crystal  space group  case  functional  remark  result
Mg4Zn2O5Cl  Cm  near pair  SCAN  doubtful: it includes the strain energy of another functional's geometry  pairwise interaction energy ΔE_int (positive = repulsive) -5.378 eV
magnesium zinc oxide (MgZn5O6)  P3m1  N_{O} (site 3 of 6), 16.7% N-doped  PBE+D3  -  net spin magnetization integrated over the cell 0.976 μB; maximum atom-resolved spin moment 0.879 μB
cobalt nickel sulfide (CoNi2S4)  I41/amd  -  LAK  -  electronic density of states near the Fermi level (within about 0.4 eV) 0.485 states/eV per atom
Ta2O5  Cmmm  (010) surface, 6.5 Å film  GGA-PBE  -  E_vac − E_VBM 5.56 eV
In2MoO6  P42/mnm  -  GGA-PBEsol  -  calculated band gap E_g 0.64 eV
vanadium sulfide (VS2)  P-3m1  -  PBE+D3(BJ)  -  cell volume per atom 16.0 Å³ per atom
In3AlP3As  Pm  v_{In}^× (site 1 of 3), vs. pure elements, 32 atoms/cell  GGA-PBE  -  defect formation energy 4.09 eV
PdNiGeSi  Pmm2  (110) surface, 4.7 Å film  MACE-MPA-0 (machine-learned potential)  -  E_surf 0.66 J m-2
tungsten chromium nitride (W2CrN3)  P1  -  GGA-PBE  -  net spin moment 0.34 μB per atom
WTeS  C2/m  sheet, 1 layer  PBE+D3(BJ)  -  mean distance to the closest neighbouring atom 2.505 Å; z_max − z_min of the atomic positions 3.903 Å; lattice parameter a 3.323 Å; b 5.678 Å
NbSiAs  -  (100) slab, thickness ~10 Å, Ge replacing the outermost As atoms  r²SCAN  -  electronic density of states near the Fermi level (within about 0.2 eV) 0.510 states/eV per atom
In3GaTeSe3  Cm  sheet, 2 layers  HSE06@PBE  -  calculated band gap E_g 1.60 eV